formula; system; theory; remark; result
Co in place of Mo at the interface of MoSi2(110) on Si(111); 1.95×10¹⁴ per cm²; DFT (r2SCAN); "the contact is strongly strained; an idealized interface; this method failed its lab check"; "E_rel of an interstitial in bulk Si vs. the main interface site 2.23 eV; E_rel (Mo site, MoSi₂ atomic layer 2, main interface site = 0) 0.00 eV; E(Mo site, bulk MoSi₂) − E(main interface site) 1.20 eV"
Ga(010) on WB(110) (α-MoB structure); -; r²SCAN+rVV10; -; "separation work 2.34 J/m^2; work of adhesion Wad (at most 2γ_metal) 2.34 J/m^2; interfacial separation 1.75 Å"
Sn₃La on an a-ZrO₂ substrate; -; DFT (r2SCAN); "a learned potential made the glass; this method failed a lab check: effective work function on HfO₂"; Φm,eff 3.704 eV
VTe₂/1L MoTe₂ contact; -; r²SCAN+rVV10; -; "work per unit area to rigidly separate the interface 0.330 J/m^2; interfacial spacing 3.598 Å; contact work function 4.825 eV; vacuum-level shift ΔE_vac upon sheet adsorption -0.137 eV"
junction between GaPSb (Sb content 6.25%) and AlP, strained to GaP (110); -; HSE06+SOC; -; "CBM of the second layer relative to the first layer -0.538 eV; VBM of the first layer relative to the second layer 0.858 eV; computed Eg(first layer) 1.874 eV; computed Eg(second layer) 2.193 eV"
AlInAs₂ (100) [P-4m2] [zincblende (110)] on CdSe (110) [F-43m]; -; hybrid DFT (HSE06); not checked against measurements; "VBM of the film relative to the substrate 0.82 eV; CBM of the film relative to the substrate 0.84 eV"
CuInSe₂ (110) [I-42d] on CuI (110) [F-43m]; -; r²SCAN+rVV10 with dielectric-dependent hybrid r²SCAN band edges; not checked against measurements; "VBM of the film relative to the substrate 0.20 eV; CBM of the film relative to the substrate -1.97 eV"
Fm-3m Al(100) on P4/nmm BaHCl(001); -; r²SCAN+rVV10 with HSE06 band edges; this method failed a lab check: a barrier's change between two metals on one substrate; "Schottky barrier Φn 2.04 eV; Schottky barrier Φp 2.39 eV"
CsH (100) [Fm-3m]/Ca₂SnO₄ (101) [Pbam] interface; -; r²SCAN+rVV10; -; "ideal work of separation (W_sep) 0.63 J/m^2; shortest film–substrate distance 1.89 Å; interface dipole -1.21 eV"
Zr₃In on a 4H-SiC (000-1) substrate; -; r²SCAN with HSE06 band edges; this method failed its lab check; "Schottky barrier Φn 1.64 eV; Schottky barrier Φp 1.49 eV"
CdSe (11-20) [P6₃mc]/Ba₂HfS₄ (110) [I4/mmm] interface; -; r²SCAN+rVV10; -; "ideal work of separation (W_sep) 0.47 J/m^2; shortest film–substrate distance 2.68 Å; interface dipole 1.08 eV"
Pm-3m LuPd(110) on C2/c SrGa4O7(001); -; r²SCAN+rVV10; -; shortest film–substrate distance 2.12 Å
TmIn₃ (100) [Pm-3m]/In₂O₃ (100) [Ia-3] interface; -; r²SCAN+rVV10; -; "shortest film–substrate distance 2.03 Å; interface dipole -1.45 eV"
MgI₂ (0001) [P-3m1]/BN (110) [F-43m] interface; -; r²SCAN+rVV10; -; "ideal work of separation (W_sep) 0.29 J/m^2; shortest film–substrate distance 3.48 Å; interface dipole -0.23 eV"
monolayer BiOCl on Cu(111); -; r²SCAN+rVV10; -; "work per unit area to rigidly separate the interface 0.414 J/m^2; interfacial spacing 2.667 Å; contact work function 4.879 eV; vacuum-level shift ΔE_vac upon sheet adsorption -0.491 eV"
SiC (111)B [F-43m]/WS₂ (0001) [P6₃/mmc] interface; -; r²SCAN+rVV10; -; "ideal work of separation (W_sep) 0.60 J/m^2; shortest film–substrate distance 2.31 Å; interface dipole 0.60 eV"